First-principles data

At the ωB97M-V//ωB97X-D3(BJ) level, gaseous MoBr2⁻ (anion of: molybdenum dibromide) shows a spin multiplicity of the ground state of 6.
At the ωB97M-V//ωB97X-D3(BJ) level, gaseous AlF(OH)⁻ (anion of: fluoro(hydroxo)aluminium) shows a spin multiplicity of the ground state of 1.
According to ωB97M-V//ωB97X-D3(BJ), gaseous Al(OAc) (name: (acetato)aluminium) has a spin multiplicity of the ground state of 1.
According to ωB97M-V//ωB97X-D3(BJ), gaseous Mo(C2H4)(CO)5⁻ (in loosely held pieces, anion of: pentacarbonyl(ethylene)molybdenum) has a spin multiplicity of the ground state of 2.
According to ωB97M-V//ωB97X-D3(BJ), gaseous Zr(NMe2) (name: (dimethylamido)zirconium) (remark: a ground state's spin is unsure) has a spin multiplicity of the ground state of 2.
At the ωB97M-V//ωB97X-D3(BJ) level, gaseous Rh(C2H4)Cp shows a ground-state spin multiplicity of 1.
At the ωB97M-V//ωB97X-D3(BJ) level, gaseous IrO2F2 (name: difluorodioxoiridium) shows a spin multiplicity of the ground state of 2.
According to ωB97M-V//ωB97X-D3(BJ), gaseous PtF3⁻ (anion of: platinum trifluoride) has a spin multiplicity of the ground state of 1.
According to ωB97M-V//PBE0-D3(BJ), gaseous AlMe2 has a ground-state spin multiplicity of 2.
According to ωB97M-V//ωB97X-D3(BJ), gaseous MoCl3I (name: trichloroiodomolybdenum) has a spin multiplicity of the ground state of 3.
According to ωB97M-V//ωB97X-D3(BJ), gaseous Fe(NO)⁺ (cation of: nitrosyliron) (remark: spin-contaminated) has a spin multiplicity of the ground state of 3.
According to ωB97M-V//ωB97X-D3(BJ), gaseous Rh(SiH3)(CO)4 (name: tetracarbonyl(silyl)rhodium) has a spin multiplicity of the ground state of 1.
At the ωB97M-V//ωB97X-D3(BJ) level, gaseous SnMe2(NMe2)⁺ (cation of: (dimethylamido)dimethyltin) shows a spin multiplicity of the ground state of 1.
According to ωB97M-V//ωB97X-D3(BJ), gaseous Ta(SH) (name: (sulfanyl)tantalum) (remark: a ground state's spin is unsure) has a spin multiplicity of the ground state of 3.
According to ωB97M-V//ωB97X-D3(BJ), gaseous IrOBr⁻ (anion of: bromooxoiridium) (remark: a ground state's spin is unsure) has a spin multiplicity of the ground state of 2.
At the ωB97M-V//ωB97X-D3(BJ) level, gaseous PtH2 (name: platinum dihydride) shows a spin multiplicity of the ground state of 1.
According to ωB97M-V//ωB97X-D3(BJ), gaseous WBr⁺ (cation of: tungsten monobromide) has a spin multiplicity of the ground state of 5.
According to ωB97M-V//PBE0-D3(BJ), gaseous In(dmp) (dmp: 3-dimethylaminopropyl) has a ground-state spin multiplicity of 1.
At the ωB97M-V//ωB97X-D3(BJ) level, gaseous Si(NCO)⁻ (anion of: (isocyanato)silicon) shows a spin multiplicity of the ground state of 3.
According to ωB97M-V//ωB97X-D3(BJ), gaseous WMe⁻ (anion of: methyltungsten) has a spin multiplicity of the ground state of 5.
At the ωB97M-V//ωB97X-D3(BJ) level, gaseous InCl(NH2)⁺ (cation of: amidochloroindium) shows a spin multiplicity of the ground state of 1.
At the ωB97M-V//ωB97X-D3(BJ) level, gaseous VBr2 (name: vanadium dibromide) shows a spin multiplicity of the ground state of 4.
According to ωB97M-V//PBE0-D3(BJ), gaseous RuI2 (remark: spin-orbit coupling is treated only roughly) has a ground-state spin multiplicity of 5.
According to ωB97M-V//ωB97X-D3(BJ), gaseous FeCl(CO)⁺ (cation of: carbonylchloroiron) has a spin multiplicity of the ground state of 5.